DFT results

a relaxation time of 10 fs in r²SCAN with spin-orbit coupling predicts that Al2Br3I3 in P31m (temperature: 300, doping: 19) has an n-type PF_max (300 K, τ = 10 fs) of 3.7 μW/(cm K²) and a (S²σ)_max for hole doping (CRTA, τ = 10 fs, T = 300 K) of 7.9 μW/(cm K²).

a relaxation time of 10 fs in r²SCAN with spin-orbit coupling gives Bi2SeCl in R-3m (temperature: 300, doping: 20) an n-type PF_max (300 K, τ = 10 fs) of 15.8 μW/(cm K²) and a (S²σ)_max for hole doping (CRTA, τ = 10 fs, T = 300 K) of 15.1 μW/(cm K²).